rev-vdW-DF2//r2SCAN+rVV10 gives adsorption of N$_2$O on fluorinated anatase TiO$_2$(101) bearing 5.2 terminal and 5.2 bridging F per nm² (non-dissociative adsorption, θ = 0.86 nm⁻²) (remark: not checked against measurements) an adsorption energy E$_{ads}$ (negative = exothermic) of -0.16 eV.
HSE06 ΔSCF on r2SCAN geometries predicts that the fluorine-calcium pair ($\mathrm{F_{O}}$–$\mathrm{Ca_{Al}}$) in alpha-Al$_2$O$_3$ in R$\bar{3}$c (charge 0, atom: F with 3 Al at 1.83 to 2.17 Å, 1 Ca at 2.09 Å and 1 O at 2.34 Å, part of the defect) (remark: such values missed their lab check, which had only other elements) has a F 1s core-level binding energy shift relative to substitutional F on the O site in charge state +1 of -0.32 eV.
optB88-vdW//rev-vdW-DF2 gives TiF4 adsorbed on Al-terminated Al3Ti(110) precovered with 3.6 CH3CH(CH2)CH3 per nm² (1.4 nm² cell) (remark: the same calculation in rev-vdW-DF2 missed its lab check on clean surfaces) an E$_{ads}$ (negative if bound) of -1.64 eV and a shift in adsorption energy vs. the clean surface (positive if weaker) of 0.84 eV.
rev-vdW-DF2 predicts that the band of the O-H stretch of hydrogen-bonded OH bonded to Si (the lower in wavenumber of 2 such; one mode per cell) at the reacting site before the step O-H* + O-MoCl4* → (O)2MoCl3* + HCl (earlier: MoCl5 binds at O-H and loses Cl as HCl) on amorphous SiO2 with 4.1 OH per nm² (1.5 nm² cell) (remark: one small patch, and a learned potential made the glass) has a d$_{avg}$ of the bonds involved in the stretching mode of 0.985 Å.
PBEsol on HSE06 geometries predicts that the oxygen-germanium pair ($\mathrm{O_{N}}$–$\mathrm{Ge_{Al}}$) in wurtzite AlN (charge -1, spin 1/2, about C1 symmetry, nucleus: Al with 4 N at 1.88 to 1.90 Å, 5.15 Å from the atom with the most spin) (remark: this charge is never the stable one; the isotropic part lacks core polarization) has an a$_{iso}$(²⁷Al) of 17.8 MHz and an axial part b of the aluminum-27 hyperfine interaction (A∥ = A$_{iso}$ + 2b) of 1.02 MHz.
RPBE on r2SCAN geometries gives vacancy-mediated palladium diffusion in tetragonal Ti$_2$N in P4$_2$/mnm (Ti-site substitutional–vacancy pair, vacancy also on the Ti site) (remark: not checked against measurements) an impurity–vacancy binding energy (positive if attractive) of 0.52 eV.
DD-PBE0 on HSE06 geometries predicts that tellurium incorporated on the oxygen sublattice in monoclinic HfO$_2$ in P2$_1$/c (charge -1, spin 1/2, on the O site with 3 Hf at a mean 2.08 Å, about C1 symmetry, nucleus: Hf with 7 O at 2.04 to 2.28 Å, 3.03 Å from the atom with the most spin) has a net unpaired spin inside the atomic Voronoi polyhedron of 0.172 electrons.
r²SCAN predicts that a Zn atom (bonded to 4 O; 2.15 Å from the defect) at an O vacancy (charge +2; the missing O was bonded to 2 In and 2 Zn; nearest metals Zn at 2.1 Å, In at 2.2 Å, In at 2.4 Å, Zn at 3.1 Å and In at 3.8 Å) in amorphous In-Ga-Zn-O (In:Ga:Zn = 3:1:1) (remark: not checked against measurements; a learned potential made the glass; without the cell's charged background, about 0.2 eV higher per unit of positive charge; with the core hole its sign may differ) has a Zn 1s binding energy shift in the initial-state approximation, relative to the Zn mean in the pristine film of 0.26 eV and an initial-state ΔBE(Zn 1s) vs. the same atom without the defect of -0.07 eV.
HSE predicts that the vacancy-magnesium pair ($\mathrm{V_{O}}$–$\mathrm{Mg_{Ti}}$) in antiferrodistortive SrTiO$_3$ (charge +1, spin 1/2, on the O site with 4 Sr and 2 Ti at a mean 2.49 Å, about C1 symmetry, nucleus: Sr with 11 O at 2.60 to 2.84 Å, 2.6 Å from the atom with the most spin) (remark: this charge is never the stable one; some of the distortion may be the host's own; the isotropic part lacks core polarization) has a smallest-magnitude principal value of the ⁸⁷Sr hyperfine tensor of 5.07 MHz, an intermediate-magnitude principal value of the ⁸⁷Sr hyperfine tensor of 5.83 MHz and a ⁸⁷Sr hyperfine principal component A$_{zz}$ (largest in magnitude) of 6.50 MHz.
r2SCAN on HSE06 geometries gives the vacancy-calcium pair ($\mathrm{V_{Ga}}$–$\mathrm{Ca_{Ga}}$) in beta-Ga$_2$O$_3$ in C2/m (charge -1, spin 1/2, on the Ga site with 4 O at a mean 1.84 Å and the Ga site with 6 O at a mean 2.00 Å, about C1 symmetry, nucleus: Ca with 7 O at 2.16 to 2.83 Å, part of the defect, 2.37 Å from the atom with the most spin) (remark: the isotropic part lacks core polarization) an A$_{iso}$(⁴³Ca) of 1.55 MHz and an anisotropic ⁴³Ca hyperfine constant b (A∥ = a + 2b) of -0.18 MHz.
r2SCAN+rVV10 predicts that an N atom (in C12H29N3Ta; bonded to 2 C and Ta; one of 2 alike) of the adsorbed product of the step O-H* + Ta(NtBu)(NEt2)3 → O-Ta(NtBu)(NEt2)2* + HNEt2 on hydroxylated (0001) surface of hexagonal La$_2$O$_3$ with 10.0 OH groups per nm² (coverage 0.83 × 10¹⁴ cm⁻²) (remark: one of several forms of this termination; the surface is metastable, as it has a lower form; the product may have lower forms) has a smallest bond length d(N–C) of 1.45 Å, a largest bonded N–C distance of 1.46 Å, a d(N–Ta) of 2.04 Å and a z coordinate relative to the highest non-hydrogen atom of the slab without adsorbate of 2.6 Å.
B3LYP-D4/C-PCM predicts that the second transition state for cleavage of the Ga–N bond in the GaN cluster model Ga(OH)F(H$_2$O)-NHGa(OH)$_2$(H$_2$O) by HF$_2$⁻ in water (3 further explicit waters, etchant at 1 mol/L, a path on which the metal first binds the new group; at this point: Ga-F forms) has a r(Ga–N_leaving) of 1.945 Å, an absolute value of the imaginary frequency of 82 1/cm, an incipient Ga–F bond length of 2.733 Å and an angle of the bond being formed to the leaving-group bond of 79 degrees.
r²SCAN gives Cr on Si's site in Si2N2O in Cmc21 (net spin 2 μB at charge 0 and 3 μB at charge -1) (remark: from an extrapolated curve; such barriers missed their lab check, and real ones can be far lower) an E$_b$,n (classical, CC diagram, q = 0 before capture) of 0.61 eV and a classical hole capture barrier at charge -1 from the configuration coordinate diagram of 1.07 eV.
ωB97M-V/SMD//B3LYP-D4 with 12 explicit outer waters predicts that the reduction of aqueous [GeF(OH)$_3$(H$_2$O)] by 2 electrons and 2 H⁺ to give [GeF(OH)(H$_2$O)] and 2 H$_2$O (remark: the method's mean absolute error on like measurements is 0.19 V) has an E°_red (vs. SHE) of -0.23 V.
rev-vdW-DF2 predicts that the reaction CH3* → CH2* + H* on Si-terminated CoSi2(111) precovered with 5.4 CH3 per nm² (supercell area of 1.12 nm²) (remark: this method missed its lab check on clean surfaces' barriers; the surface itself rearranges; the layer rearranges into a lower form than its reference; counts from the reactant's rearranged layer) has a barrier height from the adsorbed reactant to the transition state of 1.07 eV.
CCSD(T)//ωB97X-D3(BJ) gives the gas-phase formation of GeCl$_3$OCH(CH$_3$)$_2$ and HCl from GeCl$_4$ and CH$_3$CH(CH$_3$)OH by protonolysis an enthalpy of reaction at 298 K of 6.3 kJ/mol.
optB88-vdW//rev-vdW-DF2 predicts that the reaction HCOOH* → HCOO* + H* on Ir(111) precovered with 1.2 (EtCp) per nm² (1.61 nm² cell) (remark: the same calculation in rev-vdW-DF2 missed its lab check on clean surfaces' barriers) has a barrier height from the adsorbed reactant to the transition state of 0.16 eV and an E$_a$ of the reverse step, with the products adsorbed apart as the reference of 0.76 eV.
PBEsol ΔSCF on r2SCAN geometries gives Mg on Hf's site next to Sc on Hf's site in HfZrO4 in Pc (polar orthorhombic phase, Hf and Zr in alternate (001) planes, charge -1, atom: Sc with 7 O at 2.10 to 2.37 Å, part of the defect) (remark: such values missed their lab check, which had only other elements) a Sc 2p core-level binding energy shift relative to substitutional Sc on the Hf site in charge state -1 of 0.02 eV.
B2GP-PLYP-D3(BJ)//ωB97X-D3(BJ) gives the gas-phase dissociation Cu(nacnac)(SMe2) → Cu(SMe2) + nacnac (nacnac: N,N'-dimethyl-2,4-pentanediiminato) (remark: not checked against measurements; spin-contaminated) a D_0 of 4.34 eV.
RPBE on rescaled r2SCAN geometries predicts that the bound vacancy–phosphorus pair in cubic W in Pm$\bar{3}$n (ground-state W vacancy site, 10 W around P, vacancy formation counted, P reference gas-phase P2) (remark: not checked against measurements) has an E$_{sol}$ (no ZPE) of 0.28 eV and a ZPE-corrected solution energy (ZPE from r2SCAN) of 0.30 eV.
HSE06 on r2SCAN geometries gives an In atom (neighbours O at 2.02, 2.07, 2.08 and 2.27 Å; H at 2.44 Å; nearest metal Zn at 2.97 Å; 2.26 Å from the defect) at an O vacancy with one H 2.0 Å away (charge 0; as H on metal; the missing O was bonded to 1 In, 1 Ga and 1 Zn; the metals nearest to the vacant site are Ga at 1.7 Å, In at 2.3 Å, Zn at 2.6 Å, Zn at 2.9 Å and Ga at 3.4 Å) in amorphous In-Ga-Zn-O (In:Ga:Zn = 2:1:1) (remark: not checked against measurements; a learned potential made the glass; this method's Ga and In couplings were 30 to 70% too small in two measured radicals; the isotropic part lacks core polarization; this form is never the stable one in HSE06) a ¹¹⁵In Fermi contact hyperfine coupling of 124 MHz, an A$_{min}$(¹¹⁵In) (hyperfine principal value of smallest magnitude) of 101 MHz, a second-strongest principal hyperfine coupling to the indium-115 nucleus of 103 MHz and a largest-magnitude principal value of the ¹¹⁵In hyperfine tensor of 169 MHz.
GGA-PBEsol predicts that the band of the symmetric Si-H stretch of SiH3 bonded to Si (one mode per cell) at the reacting site after the step SiH4(g) → SiH3* + H* (at the two atoms of one dimer (bare Si and bare Si)) on (2×1) reconstruction of clean Si(001) (2.4 nm² surface cell) (remark: not checked against measurements; the product may have lower forms) has an out-of-plane IR intensity per cell of 15 km/mol.
r²SCAN predicts that an interstitial Tl atom in porous organosilicate glass (SiCOH) with two methyls per three Si atoms (charge state q = +1, arithmetic mean over cells) (remark: the glass is a bond-switching model; a saddle is unconfirmed) has a Bader atomic charge of Tl at the TS of the hop of 0.86 e, a M$_{tot}$ (migration transition state) of 0.0 μB, a minimum Tl–neighbour separation at the saddle point of the migration path of 2.71 Å and an elastic strain energy of the glass network at the migration transition state of 0.42 eV.
r²SCAN predicts that tetragonal (P42/nmc) Hf0.25Zr0.75O2 with Si on 3.12% of the cation sites (stress-free, one quasi-random Zr24Hf7SiO64 cell) (remark: the same calculation in r2SCAN+rVV10 missed its lab check; the tetragonal cell is distorted, and is tetragonal only on average) has a mean static k value at fixed strain of 43.6, a lowest eigenvalue of the clamped static dielectric tensor of 18.6, an intermediate principal static κ at fixed strain of 49.1 and a highest principal static relative permittivity at constant strain of 63.1.
GGA-PBEsol predicts that interstitial Sn in BN in F-43m (in the lowest form on its migration path) (remark: a rival form or path lies close; not checked against measurements) has a relaxation volume of the defect with charge +2, electron chemical potential at the VBM of 26.6 Å^3 and an Ω$_{rel}$ for q = +2 with E$_F$ at the conduction-band minimum of 27.5 Å^3.
HSE gives an In dangling bond (backed by two P and one O) with Si in place of the In near the interface of Al2O3 on In-terminated InP(001) (0.3 Å into the InP from interface 2, the lower cation-terminated (001) face of InP against Al2O3) (remark: one site in one model; the defect moves or rebonds away from this site; a hybrid's energy for a metal is a doubtful reference; not checked against measurements) a passivation reaction energy (negative if exothermic) exchanging atoms with Si and tetragonal In (Fermi level at mid-gap of InP) of -0.24 eV.
transition-state theory on RPBE with r2SCAN+rVV10's prefactor predicts that an isolated tungsten adatom on a two-layer pseudomorphic tungsten film on the (110) surface of tantalum (remark: not checked against measurements; the added element's arrangement is assumed) has an adatom hop rate per path along the easy diffusion direction at 25 °C of 4e-05 s⁻¹, an adatom hop rate per path along the easy diffusion direction at 100 °C of 0.087 s⁻¹, an adatom hop rate per path along the easy diffusion direction at 250 °C of 540 s⁻¹ and an adatom hop rate per path along the easy diffusion direction at 400 °C of 69000 s⁻¹.
HSE06 on r2SCAN geometries gives Ni_Si at an a-type edge threading dislocation in hexagonal SiC in P6$_3$mc (4H polytype, b = 1/3⟨11-20⟩, line direction [0001], slip plane (1$\bar{1}$00), lowest-energy core found, defect spacing 10.1 Å along the line) (remark: the same calculation in r2SCAN missed its lab check in Si; may not be converged with the cell's size; a better reconstructed core would probably bind less) a defect–dislocation binding energy for q = -1, positive for attraction of 2.34 eV and a defect–dislocation binding energy for q = 0, positive for attraction of 2.85 eV.
r2SCAN + T-matrix and Boltzmann transport gives As on Mg's site in MgO in Fm-3m (neutral, 1 unpaired electron, 1e20 defects/cm³) (remark: this method missed its lab check; leaves out scattering by the defect's spin or reorientation) a lattice thermal conductivity (T = 300 K, boundary mean free path Λ$_b$ = 20 nm) of 15.6 W m⁻¹ K⁻¹, a lattice thermal conductivity (T = 300 K, boundary mean free path Λ$_b$ = 100 nm) of 22.7 W m⁻¹ K⁻¹ and a lattice thermal conductivity (T = 300 K, boundary mean free path Λ$_b$ = 1000 nm) of 28.8 W m⁻¹ K⁻¹.
r2SCAN+rVV10//rev-vdW-DF2 gives CH$_3$ on PF$_3$-precovered Mo(110) (3.6 PF$_3$/nm²) (supercell area of 1.12 nm²) (remark: the same calculation in rev-vdW-DF2 missed its lab check on clean surfaces) an E$_{ads}$ (negative if bound) of -2.64 eV and a shift in adsorption energy vs. the clean surface (positive if weaker) of 0.01 eV.
r²SCAN predicts that H interstitial in amorphous In-Al-Zn-O (In:Al:Zn = 3:1:2) (in charge state -1, bonded as H–O(Zn)(In)2 with O–Zn 1.93 Å and O–In 2.29, 2.37 Å, next O 1.56 Å from H) (remark: a learned potential made the glass; this method's wavenumbers just missed their lab check) has a ν_O-H (harmonic) of 2733 1/cm, an O–H bond length of 1.016 Å and a net charge on H by Bader partitioning of 0.61 e.
r²SCAN predicts that the vacancy-zinc pair ($\mathrm{V_{As}}$–$\mathrm{Zn_{Ga}}$) in ZB GaAs (charge +2, atom: Ga with 3 As at 2.39 to 2.40 Å, 3.0 Å from the defect) has a ground-state q$_{Bader}$(Ga) of 0.62 e and a defect-induced change in the Bader charge on gallium of -0.05 e.